DFT results

Crystal & Space group & Functional & Result \\
\hline
NiTaTe5 & Cmcm, orthorhombic & r²SCAN+rVV10 & closest Ni–Te contact distance 2.56 angstrom; closest Ta–Te contact distance 2.82 angstrom \\
C4NiSc3 & Immm, orthorhombic & r2SCAN & shortest C–C distance 1.46 angstrom; closest Ni–C contact distance 2.06 angstrom; closest Sc–C contact distance 2.35 angstrom \\
CoSe4V2 & C2/m, monoclinic & r2SCAN & closest V–Se contact distance 2.46 angstrom; closest Co–Se contact distance 2.51 angstrom \\
Co3IrSe4Th8 & R-3m, rhombohedral & r²SCAN+rVV10 & closest Th–Co contact distance 2.77 angstrom; closest Th–Ir contact distance 2.83 angstrom; closest Th–Se contact distance 3.10 angstrom \\
charge-ordered BaCo2O5Y & - & r2SCAN & closest Co–O contact distance 1.81 angstrom; closest Y–O contact distance 2.40 angstrom; closest Ba–O contact distance 2.75 angstrom \\
As14Ba3 & P2_1/c, monoclinic & r²SCAN+rVV10 & shortest As–As distance 2.38 angstrom; closest Ba–As contact distance 3.33 angstrom \\
Al5Mo & R-3c, rhombohedral & r2SCAN & shortest Al–Al distance 2.71 angstrom; closest Mo–Al contact distance 2.71 angstrom \\
BiSb3Te6 & R3m, rhombohedral & r²SCAN+rVV10 & closest Sb–Te contact distance 3.00 angstrom; closest Bi–Te contact distance 3.05 angstrom \\
pyrite-type GeN2 & - & r2SCAN & shortest N–N distance 1.45 angstrom; closest Ge–N contact distance 2.01 angstrom \\
NdSeTe2 & Cmcm, orthorhombic & r²SCAN+rVV10 & closest Nd–Se contact distance 2.99 angstrom; shortest Te–Te distance 3.02 angstrom \\
Br6Cl2Fe2Pd & P-3, trigonal & r²SCAN+U+rVV10 & closest Fe–Cl contact distance 2.14 angstrom; closest Fe–Br contact distance 2.38 angstrom; closest Pd–Br contact distance 2.62 angstrom \\
CaGaN & P4/nmm, tetragonal & r2SCAN & closest Ga–N contact distance 1.84 angstrom; closest Ca–N contact distance 2.41 angstrom \\
C5H2N2O6U & C2/c, monoclinic & r²SCAN+rVV10 & closest N–H contact distance 1.03 angstrom; closest C–H contact distance 1.07 angstrom; closest C–O contact distance 1.26 angstrom; closest C–N contact distance 1.32 angstrom; closest U–O contact distance 1.77 angstrom \\
Ta3N5 & Cmcm & r2SCAN & closest Ta–N contact distance 1.95 angstrom \\
Ca5O6V & C2/m, monoclinic & r²SCAN+U & closest V–O contact distance 2.28 angstrom; closest Ca–O contact distance 2.34 angstrom \\
BCLi & P6_3/mmc, hexagonal & r2SCAN & closest B–C contact distance 1.58 angstrom; closest Li–B contact distance 2.36 angstrom \\
N2OSrW & P1, triclinic & r2SCAN & closest W–N contact distance 1.77 angstrom; closest W–O contact distance 1.93 angstrom; closest Sr–O contact distance 2.54 angstrom \\
Pd2Te3 & P-3m1, trigonal & r²SCAN+rVV10 & closest Pd–Te contact distance 2.72 angstrom \\
chalcopyrite ZnGeAs2 & I-42d & r2SCAN & closest Ge–As contact distance 2.44 angstrom; closest Zn–As contact distance 2.45 angstrom \\
BaCl5Ni & Immm, orthorhombic & r²SCAN+U+rVV10 & closest Ni–Cl contact distance 2.22 angstrom; closest Ba–Cl contact distance 3.23 angstrom \\
AlLaO3 & I4/mcm, tetragonal & r2SCAN & closest Al–O contact distance 1.90 angstrom; closest La–O contact distance 2.55 angstrom \\
LaO12Y7 & I2_12_12_1, orthorhombic & r2SCAN & closest Y–O contact distance 2.23 angstrom; closest La–O contact distance 2.35 angstrom \\
θ-Fe4Al13 & C2/m & r2SCAN & closest Fe–Al contact distance 2.36 angstrom \\
In2P4Sr3 & Pnnm, orthorhombic & r²SCAN+rVV10 & closest In–P contact distance 2.57 angstrom; closest Sr–P contact distance 3.01 angstrom \\